First-principles data

compound; symmetry; system; functional; result
ThGa2; P6/mmm; -1.5% biaxial strain in the (0001) plane; DFT-PBEsol; (0001) out-of-plane strain 1.544 %
Al2SeS; -; sheet; revPBE; electron affinity χ 3.65 eV
PbFeCO2; P4/mmm; -; rev-vdW-DF2; formation energy -0.17 eV atom⁻¹
Pb5C4Ge; R3m; -; rev-vdW-DF2; "mass density 9.252 g/cm3; mean NN distance 2.237 Å; lattice parameter along the a axis 3.342 Å; c lattice constant 64.38 Å; mean radius of the first coordination shell around the lead site 2.903 Å"